DFT results

Within rev-vdW-DF2, SO2 adsorbed on the bare (111) facet of Ir (molecular adsorption, coverage 0.98 nm⁻²) is found to have a shortest bond from adsorbate S to surface Ir of 2.29 Å.